First-principles data

Q: What does SevenNet-l3i5 (machine-learned potential) give for Ni2Co2Fe3Mn3 (P4mm, no. 99) (biaxial ε∥ = -2.25%, (001) plane)?
A: The volume is 10.7 Å³ per atom.

Q: What does HSE06 hybrid DFT give for AlNiMg2 (P6_3/mmc, no. 194)?
A: The volume is 16.6 Å³ per atom.

Task: estimate the HSE06 hybrid DFT result for MnFeSi2 (Fm-3m).
Answer: density of states within about 0.2 eV of the Fermi level 0.393 states/eV per atom and mean Fermi velocity 5.100 10⁵ m/s

Q: What does r2SCAN meta-GGA give for Ag2CdSiS3Te (Cm) (+1.6% biaxial strain in the (001) plane)?
A: The hole mass (harmonic mean over directions) is 0.783 m_e, the energy relative to the unstrained cell is 1.924 meV/atom and the mean in-plane stress, positive in tension is 0.826 GPa.